| compound | space group | case | theory | remark | metastable transition level above valence band (+4/+3) [eV] |
|---|---|---|---|---|---|
| monoclinic HfO2 | P21/c | S on O's site next to Si on Hf's site | r2SCAN meta-GGA | S_O–Si_Hf(+4) has rearranged away from the named sites; a level of S_O–Si_Hf may be missing | 2.36 |